PBEsol ΔSCF on r2SCAN+rVV10 geometries gives a Hf atom (in C7H11HfN; bonded to N and 5 C, and to 4 O of the surface) of the adsorbed product of the step O-H* + O-Hf(C5H5)(NMe2)2* → (O)2Hf(C5H5)(NMe2)* + HNMe2 (earlier: HfCp(NMe2)3 binds at O-H and loses NMe2 as HNMe2) on surface-hydroxylated m-HfO₂(-111) (2.3 OH_t and 2.3 OH_br per nm²) (θ = 0.76 nm⁻²) (remark: not checked against measurements; the product may have lower forms; less sure for a transition metal in a compound) a core-level Hf 4f7/2 binding-energy shift (relative to Hf bonded to 3 N and 5 C in gaseous HfCp(NMe2)3) of 0.37 eV.